Calculated properties

When a Ga atom (bonded to 4 O; 2.44 Å from the defect) at interstitial H (charge +1; as a hydroxyl; nearest metals Ga at 2.4 Å, Ga at 2.5 Å, Ga at 2.8 Å, Ga at 3.0 Å and Ga at 3.1 Å) in amorphous Ga2O3 is calculated with HSE06 on r2SCAN geometries (remark: such values missed their lab check; a learned potential made the glass; includes a lasting rearrangement of the glass), the nuclear quadrupole coupling constant C_Q of ⁷¹Ga is -13.5 MHz.